According to HSE06-D3(BJ)//r2SCAN+rVV10, the etch step F2(g) → F (on a further Si and a further Si) + F (on the site's neighbour Si), with the surface's Si-Si parted (the first reaction of F2 near the Si-Si dimer bond of (*Si)2(*SiF)SiF; biaxially strained by -2%) on silicon (100) surface in the 2×1 reconstruction with one fluorine atom at each end of every dimer (simulation cell of 1.14 nm²) (remark: its k-points omit Γ, so the gap may be too wide) has a theoretical gap of the thin slab with its surface states (before the step) of 1.87 eV, a highest occupied level of the slab (before the step, relative to vacuum) of -6.96 eV, a lowest unoccupied level of the slab (before the step, relative to vacuum) of -5.09 eV and a theoretical gap of the thin slab with its surface states (with the products adsorbed) of 1.50 eV.
At the HSE06-D3(BJ)//r2SCAN+rVV10 level, the reaction O-H* + SiH2I2 → O-SiHI2* + H2 (first ligand exchange) on α-cristobalite SiO2(101) with 4.9 single silanols per nm² (1.63 nm² cell) shows a theoretical gap of the thin slab with its surface states (before the step) of 7.75 eV, a highest occupied level of the slab (before the step, relative to vacuum) of -9.20 eV, a lowest unoccupied level of the slab (before the step, relative to vacuum) of -1.44 eV, a theoretical gap of the thin slab with its surface states (at the transition state) of 4.77 eV, a theoretical gap of the thin slab with its surface states (after the step, with any gaseous product gone) of 5.57 eV and a highest occupied level of the slab (after the step, with any gaseous product gone, relative to vacuum) of -7.52 eV.
At the HSE06-D3(BJ)//r2SCAN+rVV10 level, the etch step (*N)SiF3 + HF(g) → *NH + SiF4(g) (HF breaking the last Si-N back bond; once the site has reacted with 2 HF; the site also has a dative bond to *NH2) on amorphous Si3N4 with NH2 and NH surface densities of 4.3 and 4.3 nm⁻² (initial coordination shell of Si: three F at 1.61, 1.61 and 1.63 Å, two N at 1.73 and 2.15 Å, rupture of the 1.73 Å bond, supercell area 1.16 nm²) (remark: one patch of a glass that a learned potential made; one site of one small amorphous model; the surface is metastable, as it has a lower form) shows a theoretical gap of the thin slab with its surface states (before the step) of 4.64 eV, a highest occupied level of the slab (before the step, relative to vacuum) of -5.59 eV and a lowest unoccupied level of the slab (before the step, relative to vacuum) of -0.95 eV.